r2SCAN gives a zirconium-for-cadmium substitution (Zr_{Cd}) in orthorhombic cadmium stannate (substituted fraction x = 1/8) a cell parameter a of 5.588 Å, a b-axis length of 10.03 Å, a unit-cell edge length c of 3.241 Å, an average distance from the dopant site to its 6 nearest neighbors of 2.180 Å and a per-atom volume change ΔV/V_0 of 2.259 %.
r2SCAN predicts that Cd substituting for Ga in La5Ga2 [C2/c] (1 in 8) (remark: doubtful: the cells may differ in a second way, such as a distortion that only some of them made, so their differences needn't come from the stated change) has a cell parameter a of 10.63 Å, a b-axis length of 15.46 Å and a unit-cell edge length c of 6.833 Å.
r2SCAN predicts that LiNbCoAl [F-43m] has a cell parameter a of 5.918 Å.
PBEsol gives a chromium-for-niobium substitution (Cr_{Nb}) in cubic CoMoNb2 [Fm-3m, #225] (substituted fraction x = 1/16) a cell parameter a of 6.217 Å, an average distance from the dopant site to its 8 nearest neighbors of 2.664 Å and a per-atom volume change ΔV/V_0 of -1.067 %.